| Formula | Symmetry | Method | Lattice constant a [Å] | Lattice constant c [Å] | Density [g/cm³] | Mean distance to the nearest neighbour [Å] |
|---|---|---|---|---|---|---|
| MoNi3 | P63/mmc | GGA-PBEsol | 5.017 | 4.210 | 9.845 | 2.508 |